Compound & System & Functional & Remark & Result \\
\hline
reaction Mo(PhEt)2* → Mo(cyclo[C(CHCH3)CHCHCHCHCH])(PhEt)* + H* on Mo(321) precovered with 5.4 CO per nm² & 1.67 nm² cell, PhEt: ethylbenzene & harmonic transition-state theory on optB88-vdW//rev-vdW-DF2 & the same calculation in rev-vdW-DF2 missed its lab check on clean surfaces' barriers; the barrier may be too low, as DFT didn't follow the whole path; may be too fast, as any rise to the separated fragments isn't counted & decadic logarithm of the reactive sticking coefficient at 300 °C in the absence of blocking by the layer 0.0 \\
the reaction Ir(CH2CHCHCH2)(Cp)* → Ir(Cp)* + CH2CHCHCH2* on Ir(211) precovered with 7.7 NH per nm² & 1.82 nm² cell & harmonic transition-state theory on rev-vdW-DF2 & this method missed its lab check on clean surfaces' barriers; the barrier may be too high, as the path starts above the reactants' lowest state; any barrier to entering the layer is left out; may be too fast, as any rise to the separated fragments isn't counted & decadic logarithm of the reactive sticking coefficient at 300 °C in the absence of blocking by the layer 0.0 \\
dissociation of adsorbed RhCl(CO)$_2$ into adsorbed Rh(CO)$_2$ and Cl on H-precovered Rh(211) (11.2 H atoms per nm²) & 1.07 nm² surface supercell & harmonic transition-state theory on RPBE//rev-vdW-DF2 & the barrier may be too high, as the path starts above the reactants' lowest state; any barrier to entering the layer is left out; may be too fast, as any rise to the separated fragments isn't counted & decadic logarithm of the reactive sticking coefficient at 300 °C in the absence of blocking by the layer 0.0 \\
reaction Ru(PhEt)(chd)* → Ru(PhEt)* + chd* on Ru(10-15) precovered with 1.2 PhEt per nm² & 1.69 nm² cell, PhEt: ethylbenzene, chd: 1,3-cyclohexadiene & harmonic transition-state theory on RPBE//rev-vdW-DF2 & close to its periodic image, so may depend on the cell's size; may be too fast, as any rise to the separated fragments isn't counted & decadic logarithm of the reactive sticking coefficient at 300 °C in the absence of blocking by the layer 0.0 \\
*BH$_2$N(C(CH$_3$)(NCH(CH$_3$)$_2$))(CH(CH$_3$)$_2$) → *BHN(C(CH$_3$)(NCH(CH$_3$)$_2$))(CH(CH$_3$)$_2$) + *H step on copper (111) & - & harmonic transition-state theory on rev-vdW-DF2 & this method missed its lab check on barriers & base-10 logarithm of the reactive sticking coefficient at 300 °C -2.3 \\
H loss from SiHCl$_3$* to give SiCl$_3$* and H* on the Si-terminated (10$\bar{1}$2) facet of TaSi$_2$ already carrying 6.5 I adatoms per nm² & 1.53 nm² surface supercell & harmonic transition-state theory on RPBE//rev-vdW-DF2 & the barrier may be too high, as the path starts above the reactants' lowest state; the surface itself rearranges; the layer rearranges into a higher form than its reference, and a lower one may exist; the search may have missed a lower arrangement of the layer; may be too fast, as any rise to the separated fragments isn't counted & decadic logarithm of the reactive sticking coefficient at 300 °C in the absence of blocking by the layer -43.4 \\
reaction Al(CH3CH(CH2)CH3)3* → Al(CH3CH(CH2)CH3)2* + CH3CH(CH2)CH3* on Al/Sc-terminated Al3Sc(111) precovered with 2.5 (Cp) per nm² & 2.03 nm² surface supercell & harmonic transition-state theory on optB88-vdW//rev-vdW-DF2 & the same calculation in rev-vdW-DF2 missed its lab check on clean surfaces' barriers; the surface itself rearranges; any barrier to entering the layer is left out; may be too fast, as any rise to the separated fragments isn't counted & decadic logarithm of the reactive sticking coefficient at 300 °C in the absence of blocking by the layer -3.8 \\
reaction CO$_2$* → CO* + O* on Ni/Si-terminated NiSi(111) precovered with 8.6 CO per nm² & 1.16 nm² surface supercell & harmonic transition-state theory on optB88-vdW//rev-vdW-DF2 & the same calculation in rev-vdW-DF2 missed its lab check on clean surfaces' barriers; any barrier to entering the layer is left out & decadic logarithm of the reactive sticking coefficient at 300 °C in the absence of blocking by the layer -3.0 \\
SiHCl$_3$* → SiCl$_3$* + H* step on Si-terminated CoSi$_2$(111) at a CO precoverage of 3.6 nm⁻² & 1.12 nm² surface supercell & harmonic transition-state theory on RPBE//rev-vdW-DF2 & may be too fast, as any rise to the separated fragments isn't counted & decadic logarithm of the reactive sticking coefficient at 300 °C in the absence of blocking by the layer -14.7 \\
the reaction SiH3CH3* → SiH2CH3* + H* on Si-terminated Mo3Si(110) precovered with 17.0 O per nm² & 1.35 nm² cell & harmonic transition-state theory on r²SCAN+rVV10//rev-vdW-DF2 & the same calculation in rev-vdW-DF2 missed its lab check on clean surfaces' barriers; the layer has a lower arrangement that the search missed; the surface itself rearranges; counts from the reactant's rearranged layer; the top may be too high, as its layer is in a higher form than the reactant's; the search may have missed a lower arrangement of the layer; may include a further rebuilding of the surface & decadic logarithm of the reactive sticking coefficient at 300 °C in the absence of blocking by the layer -7.6 \\
the reaction SiHCl3* → SiCl3* + H* on Si-terminated tetragonal MoSi2(112) precovered with 8.1 Cl per nm² & 1.24 nm² cell & harmonic transition-state theory on RPBE//rev-vdW-DF2 & the layer has a lower arrangement that the search missed; the surface itself rearranges; the layer rearranges into a higher form than its reference, and a lower one may exist; may include a further rebuilding of the surface; may be too fast, as any rise to the separated fragments isn't counted & decadic logarithm of the reactive sticking coefficient at 300 °C in the absence of blocking by the layer -35.8 \\
elementary step Al(CH$_3$)$_2$Cl* → Al(CH$_3$)Cl* + CH$_3$* on CoAl(110) (Al/Co termination) precovered with 6.6 Cl per nm² & 0.91 nm² surface supercell & harmonic transition-state theory on RPBE//rev-vdW-DF2 & may include the slab's own magnetism; the program warned about an electronic state; the layer rearranges into a higher form than its reference, and a lower one may exist; any barrier to entering the layer is left out; may be too fast, as any rise to the separated fragments isn't counted & decadic logarithm of the reactive sticking coefficient at 300 °C in the absence of blocking by the layer -21.0 \\
SiH$_2$Cl$_2$* → SiHCl$_2$* + H* on Ru/Si-terminated CsCl-type RuSi(110) with 7.2 Cl/nm² preadsorbed & 0.97 nm² surface supercell & harmonic transition-state theory on optB88-vdW//rev-vdW-DF2 & the same calculation in rev-vdW-DF2 missed its lab check on clean surfaces' barriers; the surface itself rearranges & decadic logarithm of the reactive sticking coefficient at 300 °C in the absence of blocking by the layer -2.1 \\
the reaction SiH2Cl2* → SiHCl2* + H* on Si-terminated IrSi(011) (axes b < a < c) precovered with 10.2 F per nm² & 1.57 nm² cell & harmonic transition-state theory on r²SCAN+rVV10//rev-vdW-DF2 & the same calculation in rev-vdW-DF2 missed its lab check on clean surfaces' barriers; the layer has a lower arrangement that the search missed; the surface itself rearranges; counts from the reactant's rearranged layer; the search may have missed a lower arrangement of the layer; may include a further rebuilding of the surface & decadic logarithm of the reactive sticking coefficient at 300 °C in the absence of blocking by the layer -6.6 \\
reaction Cu(P(CH3)3)(acac)* → Cu(acac)* + P(CH3)3* on Al-terminated θ-CuAl2(001) precovered with 16.4 H per nm² & 1.83 nm² cell, acac: acetylacetonate & harmonic transition-state theory on optB88-vdW//rev-vdW-DF2 & the same calculation in rev-vdW-DF2 missed its lab check on clean surfaces' barriers; the saddle has no imaginary mode on a rigid slab; the surface itself rearranges; the layer rearranges into a higher form than its reference, and a lower one may exist; may include a further rebuilding of the surface; may be too fast, as any rise to the separated fragments isn't counted & decadic logarithm of the reactive sticking coefficient at 300 °C in the absence of blocking by the layer 0.0 \\
the reaction RhCl3* → RhCl2* + Cl* on Si-terminated MnP-type RhSi(011) (axes b < a < c) precovered with 7.6 Cl per nm² & 1.58 nm² cell & harmonic transition-state theory on rev-vdW-DF2 & this method missed its lab check on clean surfaces' barriers; the layer rearranges into a higher form than its reference, and a lower one may exist; any barrier to entering the layer is left out; may be too fast, as any rise to the separated fragments isn't counted & decadic logarithm of the reactive sticking coefficient at 300 °C in the absence of blocking by the layer 0.0 \\